## tetragonal NiLa₂O₂ in I4/mmm, on the lattice of La2NiN2
LDA results
density of states within about 0.2 eV of the Fermi level: 0.536 states/eV per atom

## TiCuZnAl in F-43m, on the lattice of TiPdZnAl
HSE03+SOC results
density of states within about 0.2 eV of the Fermi level: 0.402 states/eV per atom
mean Fermi velocity: 4.246 10⁵ m/s

## Zr2InN in R-3m, on the lattice of Ti2InN
rVV10 results
density of states within about 0.2 eV of the Fermi level: 0.321 states/eV per atom
mean Fermi velocity: 4.747 10⁵ m/s

## ZrCo4Sn in F-43m
LDA (VWN) results
density of states within about 0.2 eV of the Fermi level: 1.538 states/eV per atom
spin polarisation near the Fermi level: -46.53 %
largest spin moment on one atom: 0.827 μB

## orthorhombic Ni₂LaSbAs in Cmcm
HSE06 results
density of states within about 0.2 eV of the Fermi level: 0.303 states/eV per atom

## Ti2VZn in P4/mmm
PBEsol results
density of states within about 0.2 eV of the Fermi level: 1.404 states/eV per atom
mean Fermi velocity: 2.520 10⁵ m/s
elastic constant C11: 144.3 GPa
elastic constant C12: 155.4 GPa
elastic constant C13: 110.6 GPa
elastic constant C33: 148.5 GPa

## cubic Zn₂Ca in Fd3̄m
LDA results
density of states within about 0.2 eV of the Fermi level: 0.527 states/eV per atom

## Ti2MoGa in P4/mmm, on the lattice of Ti2MoAl
WC results
density of states within about 0.2 eV of the Fermi level: 0.674 states/eV per atom
mean Fermi velocity: 3.538 10⁵ m/s

## cubic Ru₃Pt in Pm3̄m, on the lattice of PtCu3
r2SCAN results
density of states within about 0.2 eV of the Fermi level: 0.815 states/eV per atom
mean Fermi velocity: 7.343 10⁵ m/s
Drude plasma energy (mean over directions): 10.05 eV
resistivity times mean free path, ρλ (mean over directions): 3.786 10⁻¹⁶ Ω m²

## hexagonal Sc₂PBi in P6₃/mmc, at 0.5 GPa
HISS results
density of states within about 0.2 eV of the Fermi level: 0.186 states/eV per atom

## tetragonal InGa₃Ba in I4mm
r2SCAN results
density of states within about 0.2 eV of the Fermi level: 0.320 states/eV per atom

## rhombohedral CuGePS in R3m
LDA results
density of states within about 0.2 eV of the Fermi level: 0.077 states/eV per atom

## monoclinic ordered Sn₀.₅Ge₀.₅ in C2/m
optB86b-vdW results
density of states within about 0.2 eV of the Fermi level: 0.046 states/eV per atom

## tetragonal GdTeSe₂O in P4/nmm
PBEsol results
density of states within about 0.2 eV of the Fermi level: 0.140 states/eV per atom
spin polarisation near the Fermi level: 0.42 %
largest spin moment on one atom: 6.855 μB

## rhombohedral ordered Si₀.₅Ge₀.₅ in R3, at 2.5 GPa
PBEsol results
density of states within about 0.2 eV of the Fermi level: 0.195 states/eV per atom

## orthorhombic ordered LaAl₁.₅Ga₀.₅ in Pmm2, on the lattice of La2Al3Si
OFR2 results
remark: doubtful
density of states within about 0.2 eV of the Fermi level: 0.614 states/eV per atom

## tetragonal Au₃AsTe₄ in I4̄2m, +1.5% biaxial strain in the (001) plane
LDA results
density of states within about 0.2 eV of the Fermi level: 0.483 states/eV per atom

## RuCu2Al3 in P4/mmm
LDA results
density of states within about 0.2 eV of the Fermi level: 0.201 states/eV per atom

## monoclinic NbW₂HfSi₄ in Pm
PBEsol results
density of states within about 0.2 eV of the Fermi level: 0.424 states/eV per atom
shear modulus (Hill average): 109.5 GPa
Young's modulus (Hill average): 278.9 GPa
Poisson's ratio (Hill average): 0.273
longitudinal speed of sound in a polycrystal: 5.803 km/s
transverse speed of sound in a polycrystal: 3.243 km/s

## trigonal Zr₂Hf₂As in P3̄m1
r²SCAN+rVV10 results
density of states within about 0.2 eV of the Fermi level: 0.770 states/eV per atom

## CdI2-type TiTe₂, on the lattice of TaTe2
HSE06+D3(BJ) results
density of states within about 0.2 eV of the Fermi level: 0.325 states/eV per atom
mean Fermi velocity: 5.895 10⁵ m/s

## cubic InCuNiHf in F4̄3m, -1% biaxial strain in the (001) plane
HISS+SOC results
density of states within about 0.2 eV of the Fermi level: 0.271 states/eV per atom
mean Fermi velocity: 6.185 10⁵ m/s
energy relative to the unstrained cell: 1.838 meV/atom
mean in-plane stress, positive in tension: -1.917 GPa

## Ti2Mo2Ru in I4/mmm
vdW-DF2 results
density of states within about 0.2 eV of the Fermi level: 0.488 states/eV per atom

## B2 RuV
LDA results
density of states within about 0.2 eV of the Fermi level: 1.569 states/eV per atom
mean Fermi velocity: 3.179 10⁵ m/s

## cubic ordered Ti₀.₅Zr₀.₅Zn in Fm3̄m, on the lattice of HfZrZn2
revTPSS results
density of states within about 0.2 eV of the Fermi level: 0.381 states/eV per atom

## tetragonal SnPtPd₂ in P4/mmm, -4.5% biaxial strain in the (001) plane, other dimensions held
vdW-DF2 results
remark: doubtful: the average over energy may be far from the value at the Fermi level itself, and can even change the other way
density of states within about 0.2 eV of the Fermi level: 0.296 states/eV per atom

## tetragonal PtLaAsO in P4/nmm
HISS+SOC results
density of states within about 0.2 eV of the Fermi level: 0.266 states/eV per atom

## trigonal In₃NiPd in P3m1
LDA results
density of states within about 0.2 eV of the Fermi level: 0.302 states/eV per atom

## hexagonal Pd₃Mo in P6₃/mmc
OFR2 results
density of states within about 0.2 eV of the Fermi level: 0.890 states/eV per atom

## tetragonal IrB in I4₁md
rev-vdW-DF2 results
density of states within about 0.2 eV of the Fermi level: 0.395 states/eV per atom
mean Fermi velocity: 3.260 10⁵ m/s

## tetragonal AuMoHf₂ in P4/mmm
HSE06 results
density of states within about 0.2 eV of the Fermi level: 0.636 states/eV per atom
mean Fermi velocity: 4.547 10⁵ m/s

## NiAs-type AlP in P63/mmc, at 8 GPa
OFR2 results
density of states within about 0.2 eV of the Fermi level: 0.138 states/eV per atom